At the PBEsol ΔSCF on r2SCAN+rVV10 geometries level, a Xe atom (no bond to the surface) of reacted XeF2 (split into Xe (with no bond to the surface) and 2 × F (on Hf)) on hydroxylated monoclinic HfO2(001), with 7.6 bridging OH per nm² (coverage 0.95 per nm²) (remark: not checked against measurements; other products may be lower) shows a Xe 3d5/2 binding energy shift relative to Xe bonded to 2 F in gas-phase XeF₂ of -4.21 eV.